Simulation summary

- Ba5 Bi2 O1 Te1 (P4/mmm): PBEsol+D3(BJ) (remark: doubtful: it includes the strain energy of another functional's geometry) formation energy from the elements -1.52 eV atom⁻¹
- Be2Mg5S4Se3 (R3m): PET-MAD-S 1.6+D3(BJ) (machine-learned potential) formation energy from the elements -1.40 eV atom⁻¹
- W5Te8 (C2/m): PET-MAD-S 1.6 (machine-learned potential) formation energy from the elements 0.08 eV atom⁻¹
- calcium silver silicide (CaAg6Si2) (P4/mmm): PET-OMAD-S (machine-learned potential) formation energy from the elements -0.17 eV atom⁻¹